DFT results

disilicon dinitride oxide [Cmc2_1], complex formed by a B-on-Si substitution and an O-site vacancy, net charge +1 e by r2SCAN (remark: the vacancy's electrons may be shared out unevenly) → Bader charge of Si (one atom 4.0 Å from the defect's centre) 3.13 e, Bader charge of Si (one atom 4.1 Å from the defect's centre) 3.13 e, Bader charge of Si (one atom 4.7 Å from the defect's centre) 3.13 e, Bader charge of Si (one atom 4.8 Å from the defect's centre) 3.13 e
Si3N4(0001) (β phase, NH2: 6.0 nm⁻², NH: 6.0 nm⁻²), Zr atom (in Cl2H2NZr; bonded to N and 2 Cl, and to 4 N of the surface) of the adsorbed product of the step N-ZrCl3* + NH3 → N-ZrCl2(NH2)* + HCl (earlier: ZrCl4 binds at N-H and loses Cl as HCl), coverage 0.67 × 10¹⁴ cm⁻² by r²SCAN on r²SCAN+rVV10 geometries (remark: the product may have lower forms) → Bader charge of Zr (ground state) 2.46 e, Bader charge of Zr (with the core hole, counting its charge) 2.39 e, adsorbate's gain of Bader electrons with the core hole (which overstates the charge transfer) 0.58
Ir(111) + 7.9 S/nm² (adsorbed on the bare surface), removal of one surface atom as Ir(g), cell area 0.76 nm² by r²SCAN+rVV10 (remark: not checked against measurements; an upper bound) → removal energy (at the easiest site found, with any ligands taken from the surface) 8.57 eV
electron-impact dissociative attachment of TeOCl gas forming TeCl and O⁻ by r²SCAN-D4//ωB97X-D3(BJ) (remark: not checked against measurements) → thermochemical threshold energy at 0 K 2.37 eV
amorphous HfO2 with a surface OH density of 6.7 nm⁻², band of the Hf-O stretch of OH bonded to Hf (3 modes per cell), simulation cell of 1.2 nm² by PBEsol (remark: such values missed their lab check in r2SCAN+rVV10; one small patch, and a learned potential made the glass) → harmonic wavenumber (intensity-weighted mean) 544 cm-1
complexation equilibrium [Zn(H2O)6]²⁺ + F⁻ ⇌ [ZnF(H2O)5]⁺ + H2O in water by ωB97M-V/SMD//B3LYP-D4 with 12 explicit outer waters (remark: this method missed its lab check; the method's mean absolute error on like measurements is 1.8 log units) → log10 of the binding constant at 25 °C 2.6, standard Gibbs energy of reaction at 25 °C -14.9 kJ/mol
the reaction Ni(cyclo[C(CHCH3)CHCHCHCH])(EtCp)* → Ni(EtCp)* + cyclo[C(CHCH3)CHCHCHCH]* on Ni(111) by rev-vdW-DF2 (remark: this method puts whole depositions too far uphill) → reaction energy (each species adsorbed separately) -0.31 eV
amorphous In-Ga-Zn-O (In:Ga:Zn = 5:1:6), Ga atom (with a share of the trapped electrons; neighbours O at 1.82, 1.86 and 1.91 Å; nearest metal In at 2.71 Å; 1.48 Å from the defect) at an O vacancy (charge 0; the missing O was bonded to 1 In, 1 Ga and 2 Zn; nearest metals Ga at 1.5 Å, In at 2.0 Å, Zn at 2.1 Å, Zn at 2.8 Å and Zn at 2.9 Å) by HSE06 ΔSCF on r²SCAN geometries (remark: not checked against measurements; a learned potential made the glass) → core-level Ga 2p binding-energy shift (relative to its element's mean in the defect-free film) -0.59 eV
CuAl2 [I4/mcm], free-standing 0.99 nm thick (110) film, 9 atomic layers, both faces Al-terminated and cut 1.35 Å above the next Al layer, 300 K, current along [001], by projection on atomic spheres by r2SCAN → share of the ballistic conductance (layer 1 from the top, Al) 11.3 %, share of the ballistic conductance (layer 2 from the top, Al) 4.6 %, share of the ballistic conductance (layer 3 from the top, Cu) 25.0 %, share of the ballistic conductance (layer 4 from the top, Al) 4.8 %, share of the ballistic conductance (layer 5 from the top, Al) 8.5 %
the reaction AlCpI* → Al(Cp)* + I* on Al/Sc-terminated Al3Sc(111) by RPBE//rev-vdW-DF2 → activation barrier from the adsorbed reactant 0.14 eV
gaseous HfF(NMe2)3⁻, doublet, anion of: tris(dimethylamido)fluorohafnium by ωB97X-D3(BJ) (remark: the ion is at best metastable) → lowest Hirshfeld spin population on one dimethylamido ligand 0.04, highest Hirshfeld spin population on one dimethylamido ligand 0.08
NHNH(a) → 2 NH(a) over Mo(110) by harmonic transition-state theory on r²SCAN+rVV10//rev-vdW-DF2 (remark: the same calculation in rev-vdW-DF2 missed its lab check on barriers) → log10 of the forward rate constant in s⁻¹ (200 °C) 11.3, log10 of the forward rate constant in s⁻¹ (300 °C) 11.7, log10 of the forward rate constant in s⁻¹ (400 °C) 12.0, log10 of the backward rate constant in s⁻¹ (300 °C, per site at unit coverages) -12.0, log10 of the reaction probability per collision from the gas (300 °C) 0.0
reaction RhO(MeCp)* → RhO* + (MeCp)* on Rh(111) by RPBE//rev-vdW-DF2 (remark: close to its periodic image, so may depend on the cell's size; DFT didn't follow the whole path) → activation barrier from the adsorbed reactant 1.42 eV
aqueous cleavage of the Si-O bond of Si(OH)2-O in the ring Si(OH)2O(SiH2O)4 (a cluster model of SiO2) by water, 3 additional explicit water molecules, pure water, associative mechanism by r²SCAN-D4/SMD//B3LYP-D4 (remark: this method missed its lab check; in ωB97M-V/SMD it lies below a neighboring minimum, so is no barrier from that side) → Gibbs energy of the second transition state relative to the separated reactants (2 H transfers, 25 °C) 62.6 kJ/mol, Gibbs energy of the third transition state relative to the separated reactants (H transfer, 25 °C) 63.0 kJ/mol, Gibbs energy of the fourth transition state relative to the separated reactants (Si-O breaks, 25 °C) 67.1 kJ/mol
Mo at the symmetric [1-100] tilt grain boundary with (11-21) boundary plane in hcp Ru, replacing Ru at the most compressed boundary site, coverage of one solute atom per 0.84 nm² by r2SCAN (remark: this method missed its lab check) → segregation energy from a substitutional site in bulk Ru (negative if bound) -0.06 eV
V_Si near the 4H-SiC/SiO2 interface, SiO2 on both polar faces, 5.8 Å into the 4H-SiC from interface 1, the Si face, (0001), of 4H-SiC against SiO2, at a site bonded to 4 C, Fermi level at the VBM of 4H-SiC, against Si by HISS (remark: one site in one model; the defect moves or rebonds away from this site; not checked against measurements) → formation energy (charge +2) 3.37 eV, formation energy (charge +1) 4.89 eV, formation energy (charge 0) 7.16 eV